DFT results

We ran RPBE//r²SCAN+rVV10 on the reaction SiH3Cl(g) → SiH2Cl* + H* (dissociative adsorption) at facing atoms of two dimer rows (bare Si and bare Si) on clean 2×1-reconstructed Si(001) (periodic cell with a 2.36 nm² cross section) (remark: r2SCAN+rVV10 missed its lab check on barriers) and found that its reaction barrier with respect to the adsorbed initial state is 0.13 eV, its ETS relative to the separated reactants is 0.31 eV, its energy barrier in the reverse direction is 1.40 eV and its overall Ea (max. rise from any state to a later state) is 0.31 eV.

We ran rev-vdW-DF2//r²SCAN+rVV10 on the reaction C4H11O3Si* + H* → Si(nBu)(OH)3 at a full inhibitor layer of butyltrihydroxysilane (bound by Si(nBu)(OH)3 + OH* → SiC4H11O3* + H2O; 3.6 per nm²) on amorphous Al2O3 with 7.2 OH per 100 Å² of surface (lateral cell area: 1.11 nm²) (remark: r2SCAN+rVV10 missed its lab check on layers' densities and losses; one patch of a glass that a learned potential made; the slab has a lower form) and found that its ΔE‡ is 0.94 eV, its ΔEr (products adsorbed on the surface) is 0.82 eV, its energy change of reaction, with the gaseous product released from the surface is 2.66 eV and its byproduct desorption energy, E_des is 1.84 eV.

We ran r²SCAN+rVV10 on the reaction N-H* + SiMe2(nBu)(NMe2) → N-SiMe2(nBu)* + HNMe2 (SiMe2(nBu)(NMe2) = butyl(dimethylamino)dimethylsilane) on a-Si3N4 surface bearing 4.3 NH2 groups and 4.3 NH groups per nm² (lateral cell area: 2.33 nm²) (remark: this method missed its lab check on barriers; its edge-sharing tetrahedra may be unusually reactive; one patch of a glass that a learned potential made; the slab has a lower form) and found that its reaction barrier from the adsorbed state is 1.38 eV and its TS energy relative to separated reactants is 0.52 eV.

We ran optB88-vdW//r²SCAN+rVV10 on the reaction Ru(chd)(CO)3 → C9H7O3Ru* + H* (by C-H scission, on the surface's metal atoms; Ru(chd)(CO)3 = tricarbonyl(1,3-cyclohexadiene)ruthenium) at a full inhibitor layer of acetylacetone (enol) (bound by Hacac → C5H7O2* + ½ H2; 3.4 per nm²) on bare TiN(100) surface (lateral cell area: 1.78 nm²) (remark: not checked against measurements; from a constrained structure, not a true saddle; its electronic state is in doubt) and found that its reaction barrier from the adsorbed state is 5.29 eV.

We ran r²SCAN+rVV10 on the reaction O-Hf(NEtMe)3* → O-HfH(NEtMe)2* + MeN=CHMe (β-hydride elimination; following O-H* + Hf(NEtMe)4 → O-Hf(NEtMe)3* + HNEtMe; the grafted Hf is bonded to one O and one OH of the surface) on hydroxylated α-cristobalite SiO2(101) with 4.9 single silanols per nm² (1.63 nm² slab cell) (remark: not checked against measurements; the saddle may be that of another motion) and found that its E_act is 1.67 eV, its reverse barrier from the adsorbed products is 0.42 eV and its ΔE‡_overall, largest rise from any state to a subsequent one, desorption step included is 2.30 eV.

We ran rev-vdW-DF2//r²SCAN+rVV10 on the reaction Si2H6(g) → Si2H5* + H* (dissociative adsorption) at the two atoms of one dimer (bare Si and bare Si) on adsorbate-free Si(001)-2×1 with one P atom on the nearest crystallographically similar top site not bonded to the site (2.36 nm² slab cell) (remark: r2SCAN+rVV10 missed its lab check on barriers) and found that its energy barrier measured from the adsorbed state is 0.31 eV, its transition state energy with respect to the isolated reactants is -0.31 eV, its reverse barrier height Eb,rev is 2.06 eV and its effective energy barrier (largest climb from any state to any later state on the path) is 0.31 eV.

We ran rev-vdW-DF2//r²SCAN+rVV10 on the reaction HfI4 → HfI3* + I* on amorphous Ta2O5 with 4.7 OH per 100 Å² of surface (lateral cell area: 1.27 nm²) (remark: r2SCAN+rVV10 missed its lab check on barriers; a lower path may exist; includes a surface proton's move; one patch of a glass that a learned potential made; the saddle covers only part of the step; the slab has a lower form) and found that its reaction barrier from the adsorbed state is 0.92 eV.

When the etch step HBr(g) → Br (on 1 Mo) + H (on 2 Mo) (HBr splitting its H-Br bond, starting over Mo and S) on monolayer MoS2, with one top S in 16 missing (lateral cell area of 1.40 nm²) is calculated with rev-vdW-DF2//r²SCAN+rVV10 (remark: not checked against measurements), the energy barrier from the adsorbed state is 0.48 eV, the TS energy relative to separated reactants is 0.23 eV, the transition-state energy relative to the final state, ETS − EFS is 0.46 eV and the overall activation barrier (maximum energy increase from any state to a subsequent one) is 0.48 eV.

When the reaction Hf(NEtMe)4 → Hf(NEtMe)3* + NEtMe* (Hf(NEtMe)4 = tetrakis(ethylmethylamido)hafnium) on Ru(0001)-(2×2)-O (0.25 ML, hcp sites) (lateral cell area: 1.01 nm²) is calculated with r²SCAN+rVV10 (remark: this method missed its lab check on barriers; crowded by its periodic images), the reaction barrier from the adsorbed state is 0.17 eV and the TS energy relative to separated reactants is -2.94 eV.

When the reaction [C6H6N]* + Hf(NMe2)4 → NMe2* + [C6H6N]Hf(NMe2)3 (Hf(NMe2)4 = tetrakis(dimethylamido)hafnium) at a full inhibitor layer of aniline (bound by aniline → C6H6N* + ½ H2; 4.3 per nm²), less one molecule per cell, on bare NiAl(110) surface (lateral cell area: 0.92 nm²) is calculated with rev-vdW-DF2//r²SCAN+rVV10 (remark: not checked against measurements; crowded by its periodic images; from a constrained structure, not a true saddle), the reaction barrier from the adsorbed state is 2.06 eV.

When the reaction PH2* → PH* + H* (decomposition of an adsorbed fragment; the group's H moves to a surface As atom that is three or more bonds from its site, and its P atom bonds to a surface Ga atom that is two bonds from its site) at two bonded surface atoms (Ga-PH2 and As-H) on otherwise adsorbate-free GaAs(110) surface (1.35 nm² slab cell) is calculated with RPBE//r²SCAN+rVV10 (remark: r2SCAN+rVV10 missed its lab check on barriers), the E_act is 1.81 eV and the reverse barrier height Eb,rev is 0.47 eV.

When the ligand transfer F* + Sn(acac)2 → acac* + SnF(acac), which hands acac to a top Al atom (originally bonded to 5 F) on surface site with coordination number 5 on α-AlF3(01-12) (lateral cell area of 1.92 nm²) is calculated with RPBE//r²SCAN+rVV10 (remark: r2SCAN+rVV10 missed its lab check on barriers; a higher saddle may lie on the way; a lower path may exist; the saddle covers only a later part of the step; the saddle may be that of another motion), the activation barrier relative to the initial state is 0.61 eV, the TS energy relative to separated reactants is 0.23 eV and the max_(i<j) (Ej − Ei) along the reaction path, including desorption is 0.61 eV.

When the reaction C2H5* → H* + C2H4(g) (β-hydride elimination; the group's β H atom goes to the Si atom that bore the alkyl) at two neighbouring top atoms (Si-C2H5 and Si-H) on 4H-SiC(0001), otherwise H-terminated (0.98 nm² slab cell) is calculated with ωB97M-V//r²SCAN+rVV10 with a CCSD(T) cluster correction (remark: not checked against measurements), the E_act is 4.00 eV and the reverse barrier from the adsorbed products is 2.77 eV.

We ran HSE06-D3(BJ)//r²SCAN+rVV10 on the reaction N2H4(g) → NH2* + NH2* (dissociative adsorption; NH2 goes to the Ga rest atom and NH2 to the Ga adatom) at an adatom and the nearest rest atom (bare Ga and bare Ga) on Ga-adatom-stabilized clean GaN(0001)-(2×2) surface (1.05 nm² slab cell) (remark: r2SCAN+rVV10 missed its lab check on barriers) and found that its energy barrier measured from the adsorbed state is 1.50 eV, its transition state energy with respect to the isolated reactants is -0.40 eV and its reverse barrier height Eb,rev is 3.46 eV.

When the ligand transfer O* + Hacac → O-H* + acac*, which hands acac to a top Hf atom (originally bonded to 6 O) on adsorbate-free m-HfO2(-111) (lateral cell area of 1.31 nm²) is calculated with r²SCAN+rVV10 (remark: not checked against measurements; no saddle was found; the barrier from the intact adsorbed state is unknown), the activation barrier relative to the initial state is 0.00 eV.

We ran rev-vdW-DF2//r²SCAN+rVV10 on the reaction Al(CH3)3(g) → Al(CH3)2* + CH3* (dissociative adsorption; Al(CH3)2 goes to the P atom and CH3 to the In atom) at two bonded surface atoms (bare In and bare P) on bare InP (110) surface (periodic cell with a 1.47 nm² cross section) (remark: r2SCAN+rVV10 missed its lab check on barriers) and found that its reaction barrier with respect to the adsorbed initial state is 0.42 eV, its ETS relative to the separated reactants is -0.81 eV and its energy barrier in the reverse direction is 0.32 eV.

When the etch step (*Si)2(*SiH)Ge(OH) + H2O(g) + H2O(g) → (*Si)(*SiH)Ge(OH)2 + *SiH + H2O(g) (H2O breaking the Ge-Si back bond, with a second H2O as the proton's relay) on Si0.5Ge0.5(100)-(2×1), with one H on each dimer atom (at the Ge that starts bonded to O at 1.81, Si at 2.40, Si at 2.41 and Si at 2.46 Å, whose 2.41 Å bond breaks, 1.22 nm² cell) is calculated with HSE06-D3(BJ)//r²SCAN+rVV10 with a ωB97M-V cluster correction (remark: r2SCAN+rVV10 missed its lab check on barriers; one random arrangement of the alloy), the activation energy Ea with respect to the adsorbed reactant state is 2.34 eV, the barrier height relative to the separated reactants is 1.42 eV and the reverse barrier from the adsorbed products is 1.59 eV.

We ran r²SCAN+rVV10 on the reaction HfCp2Me2 → HfC11H13* + CH3* (HfCp2Me2 = bis(cyclopentadienyl)dimethylhafnium) on bare Cu(111) (0.88 nm² cell) (remark: this method missed its lab check on barriers; from a constrained structure, not a true saddle) and found that its reaction barrier from the adsorbed state is 0.60 eV and its TS energy relative to separated reactants is -0.33 eV.

When the reaction H2S → SH* + H* (dissociative adsorption) on O(2×1)/Mo(110) (θ = 0.50 ML, threefold hollow) (1.12 nm² slab cell) is calculated with rev-vdW-DF2//r²SCAN+rVV10 (remark: r2SCAN+rVV10 missed its lab check on barriers), the energy barrier measured from the adsorbed state is 0.21 eV, the transition state energy with respect to the isolated reactants is -0.52 eV and the reverse barrier height Eb,rev is 0.68 eV.

We ran RPBE//r²SCAN+rVV10 on the reaction Ge-H* + Hf(NEtMe)4 → Ge-Hf(NEtMe)3* + HNEtMe (ligand exchange on a hydrogen-ended surface) on H-covered Ge(100)-(2×1) at 1 ML (one H per dimer atom) (1.28 nm² slab cell) (remark: not checked against measurements; a lower path may exist) and found that its energy barrier measured from the adsorbed state is 0.29 eV, its transition state energy with respect to the isolated reactants is 0.96 eV, its reverse barrier from the adsorbed products is -0.21 eV and its ΔE‡_overall, largest rise from any state to a subsequent one, desorption step included is 1.18 eV.

When the reaction C6H11O* + H2O → C6H12O + OH* at a full inhibitor layer of 3-hexyne (bound by hexyne + H* → C6H11*; 2.8 per nm²) on Cu2O(100) with bridging OH at an areal density of 5.6/nm², standing in for copper's native oxide (lateral cell area: 1.43 nm²) is calculated with rev-vdW-DF2//r²SCAN+rVV10 (remark: r2SCAN+rVV10 missed its lab check on layers' densities and losses; the adsorbed and transition states count from slightly different forms of the surface; the reference surface relaxed to a lower form), the reaction barrier from the adsorbed state is 0.89 eV.

When the etch step *W + *Br → WBr(g) (the W is an adatom, and takes Br from the terrace) on W(110) with 0.9 Br per nm² on its terrace (1.13 nm² cell) is calculated with r²SCAN+rVV10 (remark: not checked against measurements; a higher saddle may lie on the way), the E_act is 0.48 eV and the reverse barrier from the adsorbed products is 0.12 eV.

When the reaction MoCl5 → MoCl5* (between the inhibitors) at a full inhibitor layer of acetic acid (bound by AcOH → C2H3O2* + ½ H2; 6.8 per nm²), less one molecule per cell, on bare Co(0001) (1.47 nm² cell) is calculated with optB88-vdW//r²SCAN+rVV10 (remark: not checked against measurements; the adsorbed precursor is ionized, so this holds only at about one per cell; the inhibitors move aside, over an unknown barrier; the top may be a constrained point on the way into the layer), the reaction barrier from the adsorbed state is 0.18 eV.

We ran RPBE//r²SCAN+rVV10 on the reaction HfI4 → HfI3* + I* on clean Pt(111) (lateral cell area: 1.07 nm²) (remark: r2SCAN+rVV10 missed its lab check on barriers; its electronic state is in doubt) and found that its reaction barrier from the adsorbed state is 0.09 eV and its TS energy relative to separated reactants is -1.28 eV.

When the reaction HfCl4 → HfCl3* + Cl* (with further changes of bonds) on clean NiSi(010) facet (space group No. 62 in the Pnma setting, shortest lattice vector b) (lateral cell area: 1.13 nm²) is calculated with optB88-vdW//r²SCAN+rVV10 (remark: r2SCAN+rVV10 missed its lab check on barriers; includes a rearrangement of the surface; the slab has a lower form), the reaction barrier from the adsorbed state is 0.36 eV.

We ran HSE06-D3(BJ)//r²SCAN+rVV10 on the reaction Cl* + H* → HCl(g) (recombinative desorption) at neighbouring atoms of two dimers in one row (Si-Cl and Si-H) on otherwise clean 2×1 Si0.75Ge0.25(001) (2.41 nm² slab cell) (remark: r2SCAN+rVV10 missed its lab check on barriers; no saddle was found; one random arrangement of the alloy) and found that its E_act is 2.56 eV.

When the reaction O-[C4H12NSi]* + MoCl5 → O-MoCl4* + [C4H12NSi]Cl at a full inhibitor layer of bis(dimethylamino)dimethylsilane (bound by SiMe2(NMe2)2 + H* → SiC4H12N* + C2H7N; 1.9 per nm²) on model ruthenium native oxide, disordered RuO2 on Ru(0001), OH density 3.8 per nm² (lateral cell area: 1.57 nm²) is calculated with r²SCAN+rVV10 (remark: not checked against measurements; a structure isn't fully relaxed; from a constrained structure, not a true saddle; its electronic state is in doubt; one patch of a glass that a learned potential made; the adsorbed precursor is ionized, so this holds only at about one per cell; the true top may be higher), the reaction barrier from the adsorbed state is 2.45 eV.

When the reaction Ru(dmbd)(CO)3 → C9H9O3Ru* + H* (by C-H scission; Ru(dmbd)(CO)3 = tricarbonyl(2,3-dimethylbutadiene)ruthenium) on amorphous MoO3 with 4.1 OH per nm² (a model of molybdenum's native oxide) (1.46 nm² cell) is calculated with HSE06-D3(BJ)//r²SCAN+rVV10 (remark: r2SCAN+rVV10 missed its lab check on barriers; an electron probably moves on adsorption; from a constrained structure, not a true saddle; one patch of a glass that a learned potential made), the reaction barrier from the adsorbed state is 1.30 eV.